Q: What does LAK on r2SCAN geometries give for an O atom (bonded to 2 In, 1 Ga and 1 Zn; 3.26 Å from the defect) at an O vacancy holding one H (charge -1; as H on metal; the missing O was bonded to 1 In, 1 Ga and 1 Zn; nearest metals In at 1.6 Å, Ga at 1.7 Å, Zn at 2.5 Å, Zn at 2.7 Å and Ga at 3.7 Å) in InGaZnO$_{4}$ in the amorphous state (remark: such values missed their lab check; a learned potential made the glass; metals trap two of the electrons, and in HSE06 such forms are almost never as stable as charge +1)?
A: The nuclear quadrupole coupling constant C_Q of ¹⁷O is 3.57 MHz.